Q: What does r²SCAN molecular dynamics give for a recoiling N atom in Si₃N₄ (silicon nitride) (β-Si3N4 structure, on a threefold axis, bonded to 3 Si, 182-atom cell at 0 K) (remark: not checked against measurements)?
A: The mean threshold displacement energy (for any lasting damage, over 6 random directions) is 22.5 eV, the mean threshold displacement energy (for a Frenkel pair, not necessarily of the struck atom, over 6 random directions) is 25.2 eV and the lowest threshold displacement energy (for a Frenkel pair, not necessarily of the struck atom, of 12 directions tried) is 15.0 eV.